- TaCo5 [No. 12]: PET-OMat-S (machine-learned potential) Voigt–Reuss–Hill shear modulus 89.37 GPa, E_Hill 231.5 GPa, Poisson's ratio (Voigt–Reuss–Hill average) 0.295, longitudinal sound speed in the polycrystalline material 5.247 km/s, polycrystalline transverse sound velocity 2.828 km/s, Debye temperature Θ_D from the average sound velocity 413.1 K
- SrLiAs [P63/mmc]: optPBE-vdW Voigt–Reuss–Hill shear modulus 34.06 GPa, E_Hill 79.92 GPa, elastic stiffness constant C11 94.72 GPa, elastic stiffness constant C12 17.09 GPa, elastic stiffness constant C13 21.04 GPa
- PbSi8C [No. 160]: PET-MAD-S 1.6 (machine-learned potential) Voigt–Reuss–Hill shear modulus 38.30 GPa, E_Hill 99.37 GPa, elastic stiffness constant C11 125.3 GPa, elastic stiffness constant C12 48.00 GPa, elastic stiffness constant C13 58.87 GPa, elastic stiffness constant C33 161.2 GPa
- Ti3VN4 [No. 65]: PET-OMAD-S (machine-learned potential) Voigt–Reuss–Hill shear modulus 155.8 GPa, E_Hill 393.1 GPa, Poisson's ratio (Voigt–Reuss–Hill average) 0.262, longitudinal sound speed in the polycrystalline material 9.178 km/s, polycrystalline transverse sound velocity 5.213 km/s, Debye temperature Θ_D from the average sound velocity 827.3 K
- ordered Ta0.5Nb1.5CN [No. 156]: MACE-MPA-0 (machine-learned potential) Voigt–Reuss–Hill shear modulus 111.3 GPa, E_Hill 300.6 GPa, elastic stiffness constant C11 519.1 GPa, elastic stiffness constant C12 253.0 GPa, elastic stiffness constant C13 211.2 GPa, elastic stiffness constant C33 635.3 GPa
- V2CoAuNi8 [No. 115]: MACE-MPA-0 (machine-learned potential) Voigt–Reuss–Hill shear modulus 95.43 GPa, E_Hill 248.9 GPa, elastic stiffness constant C11 347.9 GPa, elastic stiffness constant C12 130.1 GPa, elastic stiffness constant C13 157.3 GPa, elastic stiffness constant C33 318.8 GPa
- Ca2Fe2Pb2C [C2/m]: PET-OMat-S (machine-learned potential) Voigt–Reuss–Hill shear modulus 22.62 GPa, E_Hill 58.83 GPa, Poisson's ratio (Voigt–Reuss–Hill average) 0.301, longitudinal sound speed in the polycrystalline material 3.366 km/s, polycrystalline transverse sound velocity 1.797 km/s, Debye temperature Θ_D from the average sound velocity 216.8 K
- CsAgRuCl6 [No. 149]: MACE-MPA-0 (machine-learned potential) Voigt–Reuss–Hill shear modulus 3.94 GPa, E_Hill 10.66 GPa, elastic stiffness constant C11 19.64 GPa, elastic stiffness constant C12 12.64 GPa, elastic stiffness constant C13 7.53 GPa, elastic stiffness constant C33 15.85 GPa
- Fe8Rh3Mn2Ni3 [No. 38]: MACE-MPA-0 (machine-learned potential) Voigt–Reuss–Hill shear modulus 71.46 GPa, E_Hill 184.9 GPa, Poisson's ratio (Voigt–Reuss–Hill average) 0.294, longitudinal sound speed in the polycrystalline material 5.263 km/s, polycrystalline transverse sound velocity 2.844 km/s, Debye temperature Θ_D from the average sound velocity 410.1 K
- TaZnIn2 [P4/mmm]: MACE-MPA-0 (machine-learned potential) Voigt–Reuss–Hill shear modulus 41.63 GPa, E_Hill 111.3 GPa, elastic stiffness constant C11 147.5 GPa, elastic stiffness constant C12 83.29 GPa, elastic stiffness constant C13 101.5 GPa, elastic stiffness constant C33 163.9 GPa
- CaAl2Sb2 [No. 166]: PET-OMAD-S (machine-learned potential) Voigt–Reuss–Hill shear modulus 28.75 GPa, E_Hill 71.85 GPa, elastic stiffness constant C11 96.23 GPa, elastic stiffness constant C12 24.51 GPa, elastic stiffness constant C13 29.72 GPa, elastic stiffness constant C33 72.60 GPa
- CoFe3N4 [No. 7]: MACE-MPA-0 (machine-learned potential) Voigt–Reuss–Hill shear modulus 36.45 GPa, E_Hill 95.52 GPa, Poisson's ratio (Voigt–Reuss–Hill average) 0.310, longitudinal sound speed in the polycrystalline material 4.596 km/s, polycrystalline transverse sound velocity 2.410 km/s, Debye temperature Θ_D from the average sound velocity 381.0 K